r²SCAN run on orthorhombic La3SiN (Pnma, No. 62), (101) surface plane finished: γ_surf = 0.78 J/m^2